DFT results

Formula; Symmetry; observed; Method; K_0 [GPa]
Sr3ZrRuO7; I4mm; -; SevenNet-0 (machine-learned potential); 125
YSc4N5; #139; -; DFT-PBEsol; 199
K3NaHg8; #156; -; PET-OMat-S (machine-learned potential); 14
CsCl-type MgPd; #221; -; DFT-PBEsol; 106
CsCl-type lanthanum monotelluride; -; LaTe (Fm-3m): bulk modulus 60.6 GPa; DFT (LDA); 70
SnCSi14; P-42m; -; DFT-PBEsol; 97
Ni4TiZrSi4; Cmmm; -; MACE-MPA-0 (machine-learned potential); 171
Co2AlNi; P-6m2; -; MACE-MPA-0 (machine-learned potential); 175
HgMn5Se2Te4; P3m1; -; PET-OMat-S (machine-learned potential); 35
FeCrSiGe; P21; -; MACE-MPA-0 (machine-learned potential); 129
Mg6CdSn; #123; -; SevenNet-0 (machine-learned potential); 39
Ti6BiSb; P-6m2; -; SevenNet-l3i5 (machine-learned potential); 114